Calculations on Ca₂Pd₃Si (R3̄m) (biaxially strained by -1% in the (112̄0) plane) with PBEsol yield an atomic volume of 17.5 Å^3/atom.
Calculations on CaScS₂ (P4/mmm) with PET-MAD-S 1.6 (machine-learned potential) yield a lowest zone-center optical phonon frequency (negative if imaginary) of 119.8 cm-1.
With PET-OMat-S+D3(BJ) (machine-learned potential), we obtain for OsBiSb (Pmn2₁) (remark: without LO-TO splitting) a highest Γ-point phonon frequency of 231 cm-1.
With PBEsol, we obtain for Sr₃CaLi₂ (P4/mmm) a formation energy from the elements of 0.02 eV atom⁻¹.
With BLYP, we obtain for HgO2 (Pa-3) (remark: without LO-TO splitting) a highest Γ-point phonon frequency of 722 cm-1.
Calculations on LiZrIrPb (F4̄3m) with PBEsol yield a theoretical minimum direct band gap of 1.879 eV.
Calculations on W2Co3Al (Cmmm) with PBEsol (remark: without LO-TO splitting) yield a highest Γ-point phonon frequency of 436 cm-1.
Calculations on In₂GaAlP₃As (Cm) (cell parameters taken from In₂GaAlP₃Sb) with OFR2 yield a theoretical E_gap of 0.79 eV.